YTl2LiF6 in Fm-3m, no. 225 by r2SCAN+rVV10 => static relative permittivity 32.2
MgH2 in Pa-3, no. 205, carriers: holes by full matrix elements in PBEsol, on HSE06's bands => hole mobility μh (full matrix elements) 56 cm²/Vs
NO2ClF6 in Cmmm, no. 65 by r2SCAN+rVV10 => net magnetic moment μ 0.00 μ_B/atom
Li2B2S5 in Cmcm, no. 63 by r2SCAN+rVV10 => mass density 1.88 g cm⁻³, energy above the convex hull of competing phases 30 meV atom⁻¹, E_coh 4.29 eV/atom
Ba3GeTe in Pnma, no. 62 by r²SCAN => atomic volume 41.8 A^3/atom
Pd2Se2S in Cmc21, no. 36 by r2SCAN+rVV10 => mass density 5.19 g cm⁻³, energy above the convex hull of competing phases 143 meV atom⁻¹, E_coh 3.71 eV/atom, DOS(EF) 0.05 per eV per atom
SbBr3 in Pnma by r2SCAN+rVV10 => mass density 4.51 g cm⁻³, E_coh 2.47 eV/atom [observed: SbBr3 (phase not stated): density = 4.35 g/cm³ (298 K), cohesive energy = 2.25 eV per atom (heats of formation)]
MgAgYCl6 in P312, no. 149 by HSE => theoretical lowest direct bandgap 5.33 eV
KSrAs in P63/mmc by HSE => atomic volume 30.2 A^3/atom
TcY2Si2 in C2/m, no. 12 by r²SCAN => atomic volume 20.2 A^3/atom
ferruccite (NaBF4) in Cmcm, no. 63 by r²SCAN => mass density 2.62 g cm⁻³, energy above the convex hull of competing phases -196 meV atom⁻¹, E_coh 4.98 eV/atom [observed: density = 2.47 g/cm³ (orthorhombic, 293 K)]
AgPd2Mg3Sc3 in P-62m, no. 189 by a learned potential, harmonic, on a structure that the potential relaxed and DFT didn't => wavenumber of the lowest-lying q = 0 optical phonon computed with an ML potential (negative for an unstable mode) 83 1/cm, MLIP highest zone-center phonon frequency without the non-analytical correction 300 1/cm, lowest cell-doubling zone-boundary phonon frequency (MLIP, imaginary modes shown as negative) 12 1/cm, MLIP minimum phonon frequency ω_min (negative if imaginary, otherwise 0) 0 1/cm, MLIP maximum phonon frequency 300 1/cm, MLIP-predicted mean phonon wavenumber 160 1/cm
Rb2CuTaS4 in Fddd by r2SCAN+rVV10 => ΔHf -1.26 eV/atom
Li8Sb3 in Immm by r2SCAN+rVV10 => ΔHf -0.68 eV/atom
γ-PdCl2 in P21/c, no. 14 by rev-vdW-DF2 => net magnetic moment μ 0.00 μ_B/atom
ThRh2Ge2 in I4/mmm by r2SCAN, from the Fermi surface => mean plasma frequency 3.75 eV
MoLi4O5 in P-1, no. 2 by r2SCAN+rVV10 => ΔHf -2.32 eV/atom
Sc2PdPt in P4/mmm by r²SCAN => net magnetic moment μ 0.00 μ_B/atom
Pb2SeBr2 in Pnma, no. 62 by r2SCAN+rVV10 => mass density 7.14 g cm⁻³, energy above the convex hull of competing phases 1 meV atom⁻¹, E_coh 3.27 eV/atom
3R beta-CuSCN in R3m by r2SCAN+D4 => mass density 3.03 g cm⁻³, energy above the convex hull of competing phases 293 meV atom⁻¹ [observed: CuSCN (phase not stated): density = 2.846 g/cm³]
N3Br in Pm, no. 6 by r²SCAN => mass density 1.89 g cm⁻³, energy above the convex hull of competing phases 861 meV atom⁻¹, E_coh 3.07 eV/atom
ThCe2O6 in Immm, no. 71 by GGA-PBEsol => phonon ⟨Γ/ω⟩ at 300 K (PBEsol, BTE) 2.2 %, lattice thermal conductivity along the least conductive direction at 300 K (BTE, PBEsol) 9.36 W/m·K, κL,max/κL,min at 300 K from the PBEsol phonon BTE 1.15, phonon thermal conductivity κph in the best heat-conducting direction at 300 K (Boltzmann transport, PBEsol functional) 10.76 W/m·K, MFP above which phonons contribute half of κL at 300 K from the Boltzmann transport equation with PBEsol 22.7 nm, orientation-averaged κph at 300 K with all elements monoisotopic, from PBEsol Boltzmann transport 10.15 W/m·K
MgS in F-43m by r²SCAN => mass density 2.06 g cm⁻³, energy above the convex hull of competing phases 33 meV atom⁻¹ [observed: MgS (cubic, Fm-3m): density = 2.68 g/cm³ (theoretical density)]
Ta2H7SiAs3O18 in Pc, no. 7 by r²SCAN => mass density 4.12 g cm⁻³, energy above the convex hull of competing phases 14 meV atom⁻¹, E_coh 4.89 eV/atom